Computed values

With r2SCAN+rVV10, we obtain for LaCeCu₂Bi₂Sb₂ (P4mm) a mean Bader charge (La) of 1.49 e, a mean Bader charge (Ce) of 1.46 e, a mean Bader charge (Cu) of -0.15 e, a mean Bader charge (Bi) of -0.51 e and a mean Bader charge (Sb) of -0.82 e. With r2SCAN meta-GGA, we obtain for MnFe₂Al₃ (Pmmm) a mean Bader charge (Mn) of -0.52 e, a mean Bader charge (Fe) of -0.93 e and a mean Bader charge (Al) of 0.79 e. With r2SCAN meta-GGA, we obtain for Na5Sr3 (P4/mmm) a mean Bader charge (Na) of 0.17 e. With r2SCAN+rVV10, we obtain for Ba₂IrGa₂ (R-3m) a mean Bader charge (Ba) of 0.79 e, a mean Bader charge (Ir) of -1.52 e and a mean Bader charge (Ga) of -0.03 e.